DFT results

- TlSr4Hf12TaO32 (P1): hybrid DFT (HSE06) ΔE_f -3.37 eV per atom
- S2Sc2Se (#12): r2SCAN+rVV10 mass density 3.53 g/cm³, energy above the convex hull of competing phases 4 meV atom⁻¹, cohesive energy of the solid 5.59 eV per atom
- Ca3Ge4O18Sr3Ti2 (#1): hybrid DFT (HSE06) calculated bandgap 4.59 eV
- CF4 (I-43m): QSGW with the vertex fundamental gap from vertex-corrected quasiparticle self-consistent GW 16.41 eV, smallest direct gap in vertex-corrected quasiparticle self-consistent GW 16.89 eV
- CaFeNiO6Sm (#2): r2SCAN+U ΔE_f -2.35 eV per atom
- S3SnTl4 (#14): G0W0 from r2SCAN (with r2SCAN's spin-orbit coupling added) calculated spin-orbit-corrected G0W0 minimum direct gap 1.53 eV, calculated difference between the direct and fundamental band gaps (G0W0+SOC) 0.01 eV
- AgCo2O4 (#74): r2SCAN+U mean atomic volume 10.2 Å^3/atom
- Bi2Cd2LiNa3O(013) slab (#71): r2SCAN+rVV10 surface energy per unit area 0.40 J/m²
- N2TaZn (#227): DFT (r2SCAN) net magnetic moment μ 0.00 μ_B/atom
- In2Te5V2 (#63): r2SCAN+rVV10 net magnetic moment μ 0.00 μ_B/atom
- AgInSe4Zn2 (#82), light: sun, lifetime: 1, gap: HSE06, bands: semilocal: a photovoltaic cell's simulation (drift-diffusion, with HSE06's gap and AMSET on r2SCAN's bands) PCE under solar illumination 18.7 %, open-circuit voltage under solar illumination 0.76 V, short-circuit current per unit incident power under solar illumination 315 mA/W, fill factor under solar illumination 78 %
- ClO6RuY (#7): r2SCAN+rVV10 ΔE_f -1.53 eV per atom